Calculations on CdZn2O3 (I-4m2) (+1.5% biaxial strain in the (001) plane) with LDA yield an average volume per atom of 13 Å³/atom. Calculations on ordered Sn$_{0.25}$Ge$_{0.75}$O$_2$ (C2/m, no. 12) (under biaxial strain of -1% in the (001) plane) with PBE yield an average volume per atom of 10 Å³/atom.